Crystal, Space group, Case, Method, Result
rhombohedral Mo6ThSe6S2, No. 148, neutral vacancy on the selenium sublattice (VSe), r²SCAN+rVV10, M_tot(with vacancy) − M_tot(pristine) 0.00 μ_B
monoclinic AlZn8Mg7OF31, No. 8, -, HSE06, theoretical minimum direct energy gap 5.47 eV